Computed values

rhombohedral ordered Sr₀.₇₅Ca₀.₂₅HfSb₂ (R3̄m) by LDA (remark: doubtful: it includes the strain energy of another functional's geometry) → energy of mixing ΔE_mix (reference states: CaHfSb₂ and SrHfSb₂, both in space group R3̄m) 4.270 meV/atom